First-principles data

Calculations on TaNbGe₄ (110) [C2/m, #12] (9.4 Å film) with r2SCAN+SOC yield an average DOS within approximately ±0.2 eV of the Fermi level of 0.509 states/eV per atom.

With DFT-LDA, we obtain for tin on the indium site in InGa₅S₆ [P3m1, #156] (1 in 4) (remark: doubtful) a cell spin magnetic moment of 0.324 μB and a largest local magnetic moment (spin contribution) of 0.092 μB.

Calculations on Ba₂Pt₆GaGe [R3̄m, #166] with r2SCAN+D3(BJ)-ATM yield an average DOS within approximately ±0.4 eV of the Fermi level of 0.366 states/eV per atom.

Calculations on a neutral vacancy on the aluminum sublattice in TaCoAl₂ [P4/mmm, #123] (32-atom cell, from the pure elements) with MACE-MPA-0 (machine-learned potential) yield a defect formation energy of 3.0 eV.

Calculations on Rh₅Pt₂ (100) [I4/mmm, #139] (6.7 Å film) with GGA-PBEsol yield a surface energy γ of 2.7 J/m².

Calculations on a slab cut parallel to the (112̄0) plane of V₂IrC (about 7 Å thick (on the ordered crystal's own axes), with Cu for the outermost Ir) with GGA-PBEsol yield a vacuum work function of 4.0 eV.

With HSE, we obtain for bismuth on the tin site in SrMgAlSn₂ [I4̄m2, #119] (1 in 10) a substitution energy E_sub of -0.2 eV.

With PET-OMat-S (machine-learned potential), we obtain for LaScNi4 [P6/mmm] an elastic tensor component C44 of 22.63 GPa, a highest zone-center phonon frequency of the computed cell of 250.0 cm-1, a ν_H of 0.389, a polycrystalline longitudinal sound velocity of 4.318 km/s, an aggregate shear-wave velocity V_S of 1.842 km/s and a Debye characteristic temperature from elastic data of 241.4 K.

With r²SCAN, we obtain for Be₂SnSiSb₂As₂ [P1, #1] a ΔE_f of -0.1 eV atom⁻¹.

Calculations on GaAl₂As₂Sb (010) [Imm2, #44] (18.5 Å film) with HSE12s yield a calculated direct band gap of 1.754 eV.

Calculations on MgNi₃ [P6₃/mmc, #194] with DFT-LDA yield a net magnetization of 0.3 μ_B/atom.

Calculations on the (001) face of SrSeO₃ (strontium selenite) [P2₁/m, #11] (6.2 Å film) with TASK yield a VBM depth below vacuum of 5.7 eV.